Computed values

## dimerized silicon (100)-(2×1) with one Si–H bond per dimer atom, reaction Si-H* + B(OiPr)3 → Si-B(OiPr)2* + iPrOH (ligand exchange on a hydrogen-ended surface), 1.18 nm² cell
r2SCAN+rVV10 results
remark: its k-points omit Γ, so the gap may be too wide
highest occupied level of the slab (before the step, relative to vacuum): -5.25 eV
lowest unoccupied level of the slab (before the step, relative to vacuum): -3.56 eV
highest occupied level of the slab (after the step, with any gaseous product gone, relative to vacuum): -4.70 eV

## α-cristobalite SiO<sub>2</sub>(101) surface with 4.9 single silanol groups/nm², reaction O-AlMeCl* + N2O → O-AlCl(OMe)* + N2 (oxidant's insertion; following O-H* + AlMe2Cl → O-AlMeCl* + CH4; the grafted Al is bonded to one O and one OH of the surface), 1.63 nm² cell
r2SCAN+rVV10 results
highest occupied level of the slab (before the step, relative to vacuum): -7.32 eV
lowest unoccupied level of the slab (before the step, relative to vacuum): -1.82 eV
change in the cell's outward dipole (at the transition state, from the surface before the step): 0.14 e Å
Hirshfeld charge of the reacting Al atom (at the transition state): 0.42 e

## β-Si3N4(0001) with 6.0 NH2 and 6.0 NH per nm², reaction N-InMe(NH2)* + NH3 → N-In(NH2)2* + CH4 (co-reactant's ligand exchange; following N-H* + InMe3 → N-InMe2* + CH4 and then N-InMe2* + NH3 → N-InMe(NH2)* + CH4; the grafted In is bonded to one N and two NH2 of the surface), 1.50 nm² cell
r2SCAN+rVV10 results
highest occupied level of the slab (after the step, with any gaseous product gone, relative to vacuum): -4.48 eV
lowest unoccupied level of the slab (after the step, with any gaseous product gone, relative to vacuum): -0.96 eV
change in the cell's outward dipole (after the step, with any gaseous product gone, from the surface before the step): -0.01 e Å